Simulation summary

Compound  Case  Method  Remark  Result
a-InGaZnO (In:Ga:Zn = 4:1:1)  O atom (bonded to 2 In and 1 Ga at 1.89 to 2.10 Å), pristine, quenched model 6  r2SCAN with semicore states  such values missed their lab check; a learned potential made the glass  NQCC C_Q for ¹⁷O 2.41 MHz
the reaction PH* → H* + P* on Al-terminated NiAl(100)  -  rev-vdW-DF2  not checked against measurements  ΔE of reaction with adsorbates at infinite separation -0.63 eV
complex formation in water (C3H4O4 + [Hf(C3H2O4)(OH)4]²⁻ → [Hf(C3H2O4)2(OH)2]²⁻ + 2 H2O)  ligand, in any protonation state: malonate  ωB97M-V/C-PCM//B3LYP-D4 with no outer waters  not checked against measurements, and ωB97M-V/SMD's mean absolute error on binding constants is 9.3 log units  log K value for the reaction at 25 °C 16.1
reaction Rh(EtCp)(cod)* → Rh(cyclo[C(CHCH3)CHCHCHCH])(cod)* + H* on Rh(111) precovered with 5.7 NH per nm²  1.57 nm² cell, cod: 1,5-cyclooctadiene  harmonic transition-state theory on optB88-vdW//rev-vdW-DF2  the same calculation in rev-vdW-DF2 missed its lab check on clean surfaces' barriers; may be too fast, as any rise to the separated fragments isn't counted  200 °C forward rate constant, log10(k/s⁻¹) -0.4; 300 °C forward rate constant, log10(k/s⁻¹) 2.0; 400 °C forward rate constant, log10(k/s⁻¹) 3.7